Computed values

Formula	Case	Functional	Remark	Result
O interstitial at the (211) twin boundary of C11b-type WSi2	most stable interstitial segregation site, A = 0.85 nm² per solute atom	r2SCAN	not checked against measurements	ΔE_seg (bulk interstitial reference in WSi2, negative = segregation favored) -2.28 eV
interstitial F at the coincidence interface of tetragonal WSi2(110) with Ti-terminated TiN(111)	one solute atom per 0.71 nm², matched at 4:9 surface cells, rotated by 0.2°, TiN strained by 1.2% and 0.4%	PBEsol	not checked against measurements; an idealized interface, with no sites tried inside the TiN	segregation energy at the most stable site, relative to an interstitial site in bulk WSi2 (negative = favourable) -4.30 eV